Formula; Case; Functional; Remark; E_ads of the molecule (negative = bound) [eV]
methylated amorphous SiO2 (a model of SiOCH), with 2.8 Si-CH3 and 1.4 OH per nm²; "bis(1-dimethylamino-2-propoxo)copper adsorbed on a full inhibitor layer of (dimethylamino)trimethylsilane (bound by SiMe3(NMe2) + H* → SiC3H9* + C2H7N; 0.7 per nm²), 1.45 nm² cell"; r2SCAN+rVV10; "not checked against measurements; one patch of a glass that a learned potential made; the slab may have a lower form"; -0.88
TiN(100) (clean surface); "bis(ethylcyclopentadienyl)ruthenium adsorbed on a full inhibitor layer of 1,2-ethanedithiol (bound by ethanedithiol → C2H5S2* + ½ H2; 3.4 per nm²), 1.78 nm² cell"; rev-vdW-DF2//r2SCAN+rVV10; "not checked against measurements; the reference layer relaxed to a lower form"; -0.79
clean Mo(110) surface; "MoCl5 adsorbed on a full inhibitor layer of FC6H4NH2 (bound by FC6H4NH2 → C6H5NF* + ½ H2; 2.6 per nm²), 1.54 nm² cell"; rev-vdW-DF2//r2SCAN+rVV10; "not checked against measurements; the adsorbed precursor is ionized, so this holds only at about one per cell"; -1.51
bare W(110); "bis(diethylamino)silane adsorbed on a full inhibitor layer of butanethiol (bound by BuSH → C4H9S* + ½ H2; 6.1 per nm²), 1.48 nm² cell"; rev-vdW-DF2//r2SCAN+rVV10; not checked against measurements; -0.41
clean Cu(111) surface; "HfCl4 adsorbed on a full inhibitor layer of FC6H4NH2 (bound by FC6H4NH2 → C6H5NF* + ½ H2; 5.4 per nm²), 1.48 nm² cell"; r2SCAN+rVV10; not checked against measurements; -0.47
amorphous HfO2 with 6.7 OH per nm²; "(cyclopentadienyl)indium adsorbed on a full inhibitor layer of (dimethylamino)trimethylsilane (bound by SiMe3(NMe2) + H* → SiC3H9* + C2H7N; 2.5 per nm²), less one molecule per cell,, 1.19 nm² cell"; ωB97M-V//r2SCAN+rVV10; "not checked against measurements; one patch of a glass that a learned potential made"; -0.85
Si(100)-(2×1), with one NH2 and one H on each dimer, and every NH2 on the same side of the row; tricarbonyl(trimethylenemethane)ruthenium adsorbed, 1.18 nm² cell; HSE06-D3(BJ)//r2SCAN+rVV10; not checked against measurements; -0.58
bare cubic TaN(100), distorted; "MoCl5 adsorbed on a full inhibitor layer of (dimethylamino)trimethylsilane (bound by SiMe3(NMe2) → SiC5H14N* + ½ H2; 1.9 per nm²), 1.54 nm² cell"; optB88-vdW//r2SCAN+rVV10; "not checked against measurements; its electronic state is in doubt; the ideal slab's distortion is peculiar to this cell"; -6.01
Ru(0001) with 1 ML of H in fcc hollow sites; tricarbonyl(2,3-dimethylbutadiene)ruthenium adsorbed, 1.01 nm² cell; RPBE//r2SCAN+rVV10; not checked against measurements; 0.38
OH-terminated amorphous Al₂O₃ (7.2 OH nm⁻²); "diethylzinc adsorbed on a full inhibitor layer of (dimethylamino)trimethylsilane (bound by SiMe3(NMe2) + H* → SiC3H9* + C2H7N; 2.7 per nm²), less one molecule per cell,, 1.11 nm² cell"; ωB97M-V//r2SCAN+rVV10; "not checked against measurements; one patch of a glass that a learned potential made; the slab has a lower form"; -1.28
clean Pt(111) surface; tetraisopropoxohafnium adsorbed, 1.67 nm² cell; RPBE//r2SCAN+rVV10; "not checked against measurements; its electronic state is in doubt"; 1.13
a-Si₃N₄ with 4.3 NH₂/nm² and 4.3 NH/nm²; "tetrakis(dimethylamido)hafnium adsorbed on a full inhibitor layer of (3-aminopropyl)triethoxysilane (bound by APTES → SiC9H22NO3* + H*; 1.7 per nm²), less one molecule per cell,, 1.16 nm² cell"; ωB97M-V//r2SCAN+rVV10; "not checked against measurements; one patch of a glass that a learned potential made; the slab has a lower form"; -1.31